Simulation summary

TASK gives orthorhombic InSn2SbO8 (Immm) a computed direct–fundamental bandgap difference (TASK) of 0.00 eV.

TASK predicts that Si5As6H2 (I-43m) has a computed direct–fundamental bandgap difference (TASK) of 0.03 eV.

TASK gives ZrOsTe (F-43m) a computed direct–fundamental bandgap difference (TASK) of 0.18 eV.

TASK gives TiSn2O6 (P42/mnm) a computed direct–fundamental bandgap difference (TASK) of 0.00 eV.

TASK predicts that orthorhombic AlGeBO5 (Pnnm) has a computed direct–fundamental bandgap difference (TASK) of 0.00 eV.

TASK predicts that hexagonal Ga3Mo2S7 (P-6) has a computed direct–fundamental bandgap difference (TASK) of 0.38 eV.

TASK gives rhombohedral ZnGa4As4S (R3m) a computed direct–fundamental bandgap difference (TASK) of 0.00 eV.

TASK predicts that rhombohedral cadmium metatitanate (R3c) has a computed direct–fundamental bandgap difference (TASK) of 0.00 eV.